Computed values

1. magnesium hexafluorostannate [Fm-3m], external pressure of 4 GPa: TASK calculated bandgap energy 8.28 eV
2. CdZn7S5Se3 [P3m1]: HSE06 calculated bandgap energy 2.42 eV